Simulation summary

CuAgTeO (space group P4/nmm), (100) surface, 11.3 Å thick film / PBEsol / work function: 4.9 eV
CaCu4Si3 (space group P4/mmm), neutral Si vacancy (5-fold site), 32-atom cell, from the pure elements / PET-OMat-S (machine-learned potential) / formation energy: 1.8 eV
La<sub>2</sub>CaSe<sub>4</sub> (space group P2/m) / r2SCAN / lattice constant a: 7.212 Å / lattice constant b: 4.373 Å / lattice constant c: 7.482 Å
Al<sub>6</sub>In<sub>2</sub>P<sub>5</sub>As<sub>3</sub> (space group P3m1), neutral As antisite on the Al site (AsAl) (site 4 of 6), 64-atom simulation cell, with respect to the elemental phases / PBEsol / formation energy: 2.2 eV
SbAsTe<sub>3</sub> (space group C2/m), 2D sheet, 1-layer / PET-OMAD-S (machine-learned potential) (remark: doubtful: it includes the strain energy of another functional's geometry) / formation energy: 0.0 eV per atom
Ga<sub>3</sub>Ni<sub>4</sub>Mg (space group R-3m), (10-10) surface, 4.7 Å thick film / HSE06 (remark: doubtful: the cells may differ in a second way, such as a distortion that only some of them made, so their differences needn't come from the stated change) / work function: 3.8 eV
InGa3Te2Se2 (space group Cm) / SevenNet-l3i5+D3(BJ) (machine-learned potential) / bulk modulus: 26 GPa
NiPd<sub>2</sub>Te<sub>6</sub> (space group P-31m) / SOGGA (remark: doubtful: it includes the strain energy of another functional's geometry) / formation energy: -0.3 eV per atom
NaCNS (space group Pnma) / LDA (remark: doubtful: it includes the strain energy of another functional's geometry) / formation energy: -0.4 eV per atom; vs lab value: formation enthalpy = -40.36 kcal/mol, or -0.4375 eV/atom
BaMgAuGa2 (space group Imm2), (100) surface, 4.5 Å film / r2SCAN / work function: 2.5 eV
GaCuHfSc (space group F-43m) / PBEsol / formation energy: -0.4 eV per atom
Fe<sub>2</sub>NbTaB<sub>2</sub> (space group Amm2), C atom occupying a B lattice site (CB) (site 1 of 2), 1/10 substitution / PBEsol / density of states within about 0.4 eV of the Fermi level: 0.423 states/eV per atom / spin polarisation near the Fermi level: -12.90 % / net spin moment of the cell: 19.23 μB / largest spin moment on one atom: 2.144 μB
Al₂Cu₂S₂SeTe (space group P1) / PET-MAD-S 1.6+D3(BJ) (machine-learned potential) / shear modulus (Hill average): 30.16 GPa / Young's modulus (Hill average): 79.40 GPa / highest zone-centre vibration of the computed cell: 428.0 cm⁻¹ / energy of mixing from CuAlSeS and CuAlTeS in the P-4 structure: 5.409 meV/atom / Poisson's ratio (Hill average): 0.316 / longitudinal speed of sound in a polycrystal: 4.992 km/s
WNb (space group Amm2), (110) surface, 8.3 Å thick film / r2SCAN+SOC / work function: 3.9 eV
Bi<sub>2</sub>AgPt (space group P-3m1), (10-10) surface, 11.5 Å thick film / v2-sregTM / work function: 4.1 eV
BiLiCs<sub>2</sub> (space group Cmcm), As atom occupying a Bi lattice site (AsBi), 1/8 substitution / SevenNet-0+D3(BJ) (machine-learned potential) / substitution energy: 0.0 eV
InAg<sub>4</sub>Sc<sub>5</sub> (space group P4/mmm) / PBEsol / volume: 20 Å³ per atom
ScHfIr2 (space group P4/mmm), Ti substituting for Sc, 1 in 8 / r2SCAN-L (remark: doubtful: it includes the strain energy of another functional's geometry) / substitution energy: 0.8 eV
YCu4 (space group I4/mmm), Lu substituting for Y, 16.7% Lu / MS-B86bl / density of states within about 0.4 eV of the Fermi level: 0.442 states/eV per atom
Sc6FeSe2 (space group P-62m), (10-10) surface, 12.7 Å film / HSE06 (remark: doubtful: it includes the strain energy of another functional's geometry) / surface energy: 0.5 J/m²
Cu<sub>3</sub>Ir (space group P6<sub>3</sub>/mmc), neutral interstitial C (C<sub>i</sub>), Cu-rich case, periodic cell with 24 atoms / HSE06 (remark: doubtful: it includes the strain energy of another functional's geometry) / formation energy: 0.4 eV
LaCaPTe (space group R3m), (11-20) surface, 19.5 Å thick film / mBEEF (remark: doubtful: it includes the strain energy of another functional's geometry) / surface energy: 0.9 J/m²
CdZn2SSe2 (space group I-4m2), (100) surface, 10.0 Å film / HISS / electron affinity: 3.6 eV
SrBa<sub>2</sub>Si<sub>3</sub>O<sub>9</sub> (space group R-3m) / PBEsol+D3 / hole mass (harmonic mean over directions): 1.711 m_e